r2SCAN meta-GGA gives the point defect O_P in indium aluminum phosphide InAlP2 (space group #115) a nearest-neighbor O-Al distance (charge state +1) of 1.86 Å, an O dopant offset from the lattice site at q = +1 of 0.32 Å, a nearest-neighbor O-Al distance (charge state -1) of 1.76 Å and an O dopant offset from the lattice site at q = -1 of 0.94 Å.